Calculated properties

bromellite (beryllium monoxide), Pd<sub>i</sub> defect | r2SCAN | Bader charge of the Pd atom (defect charge -4): -2.94 e